{"formula": "short-circuited W(110)/Hf0.5Zr0.5O2(001)/W(110) capacitor with a polar Pca2_1 film", "case": "8 cation planes thick, ordered alloy, bcc W strained to fit the film, abrupt single-domain model, polarization counted from cubic fluorite, with Y in place of all the outermost cations and 1/2 O removed for each outermost cation at its top interface, polarized toward the top interface", "xc": "LDA on r2SCAN+rVV10 geometries", "remark": "not checked against measurements", "shift in the top-electrode electron injection barrier, referenced to the stoichiometric interface [eV]": -0.79}